* Nb-doped WS2 (10^20.6 cm⁻³) grown at 850 °C with an anion share of 0.7: our DFT code (r²SCAN) log₁₀ of the free-hole density n_h in cm⁻³ 20.60, dopant chemical potential relative to saturation -0.0286 eV
* 4H-SiC, doped with 10^18.25 cm⁻³ Al, grown at 1300 °C with anion share 1 and 10^−1 bar of hydrogen, annealed at 1200 °C: VASP (PBEsol with hybrid band edges) (remark: hydrogen from H2 or its compound with the anion, whichever gives it the lower chemical potential) log₁₀ of the free-hole density n_h in cm⁻³ 16.06, log10 of the compensating charge concentration in cm⁻³ 13.88, dopant chemical potential relative to saturation -0.299 eV